Within r²SCAN + SOC, positive charge carriers (holes) in RbZn$_2$(BO$_3$)Cl$_2$ [No. 155] is found to have a maximum PF/τ at 300 K of 13 ×10¹⁰ W/(m K² s), a maximum PF/τ at 600 K of 21 ×10¹⁰ W/(m K² s) and a maximum PF/τ at 900 K of 22 ×10¹⁰ W/(m K² s).